* Ti3NbN4 (Pmm2): r²SCAN (remark: doubtful) E_form -1.54 eV atom⁻¹